Simulation summary

NaRhO2 in Fd-3m, element: Na, temperature: 1200, vacancies: 2 / PET-MAD, by classical dynamics (remark: an upper limit) / log₁₀ Dtr of Na (or upper bound) at 1200 K for a vacancy fraction of 2% on its sublattice (universal-potential MD): -7.97 cm²/s / log σ_ion (or upper bound) for Na from uMLIP MD at T = 1200 K and 2% Na-site vacancy concentration: -3.23 S/cm